Calculated properties

ωB97M-V/SMD//B3LYP-D4 predicts that OH⁻-induced Si–O bond scission in Si(CH₃)(OH)₂–OSiH₃ (low-k OSG cluster model) in aqueous solution (3 additional explicit H₂O, etchant at 1 mol L⁻¹, associative reaction path) (remark: this method missed its lab check) has a Gibbs free energy of association of the separated reactants into the reactant complex at 25 °C of -13.5 kJ/mol, an activation free energy from the separated reactants to the first transition state (Si–O bond formation) at 25 °C of 49.0 kJ/mol, a ΔG(separated reactants → intermediate adduct) at 25 °C of 26.4 kJ/mol, a G_rel(TS2) at 25 °C (Si–O bond rupture, isolated reactants = 0) of 36.5 kJ/mol and a G(product complex) − G(separated reactants) at 25 °C of -12.1 kJ/mol.
ωB97M-V/C-PCM//B3LYP-D4 gives acidic B–O hydrolysis (cluster: B(OH)₂-OB(OH)₂, model for: B₂O₃, etchant: aq. H₃O⁺) (3 additional explicit H₂O, etchant at 1 mol L⁻¹, associative reaction path) (remark: this method missed its lab check; probably too high, as the hydronium must stay beside the bond) a Gibbs free energy of association of the separated reactants into the reactant complex at 25 °C of 30.7 kJ/mol, an activation free energy from the separated reactants to the first transition state (B–O bond formation) at 25 °C of 65.3 kJ/mol, a Gibbs free energy of the first intermediate (adduct) relative to the separated reactants at 25 °C of 59.4 kJ/mol, a relative free energy of the second transition structure (H transfer) at 25 °C, with the sum of the isolated reactants set to zero of 76.7 kJ/mol, a Gibbs free energy of the second intermediate (adduct) relative to the separated reactants at 25 °C of 67.7 kJ/mol and a Gibbs energy ΔG at 25 °C of transition state 3 (boron–oxygen bond cleavage accompanied by hydrogen transfer) referenced to infinitely separated reactants of 68.9 kJ/mol.
ωB97M-V/C-PCM//B3LYP-D4 predicts that the aqueous oxidation of the Si-Sb bond of SiH2(OH)-SbH2 (a cluster model of antimony-doped silicon) by HO2⁻ (multistep oxidation in 1 M etchant with 3 extra explicit solvent waters) (remark: this method missed its lab check) has a Gibbs free energy of association of the separated reactants into the reactant complex at 25 °C of -16.0 kJ/mol, an activation free energy from the separated reactants to the first transition state (Si–O bond formation) at 25 °C of 16.8 kJ/mol, a ΔG(separated reactants → intermediate adduct) at 25 °C of -27.4 kJ/mol, a Gibbs energy at 25 °C of the 2nd TS (forming bond Sb–O, breaking bonds Si–Sb and O–O) minus that of the separated reactants of 1.4 kJ/mol and a G(product complex) − G(separated reactants) at 25 °C of -417.3 kJ/mol.
LC-ωPBE-D3(BJ)/SMD//B3LYP-D4 predicts that the splitting of Si(OH)F₂-OH at its Si-O bond by HF with water as the solvent (3 additional explicit H₂O, etchant at 1 mol L⁻¹, associative reaction path) (remark: this method missed its lab check) has a Gibbs free energy of association of the separated reactants into the reactant complex at 25 °C of 16.0 kJ/mol, a ΔG_TS1 referenced to the separate reactants (Si–F bond making and H transfer, T = 25 °C) of 34.7 kJ/mol, a Gibbs free energy of the first intermediate (adduct) relative to the separated reactants at 25 °C of 12.9 kJ/mol, a relative free energy of the second transition structure (H transfer) at 25 °C, with the sum of the isolated reactants set to zero of 11.3 kJ/mol, a Gibbs free energy of the second intermediate (adduct) relative to the separated reactants at 25 °C of 10.5 kJ/mol and a G(product complex) − G(separated reactants) at 25 °C of 6.9 kJ/mol.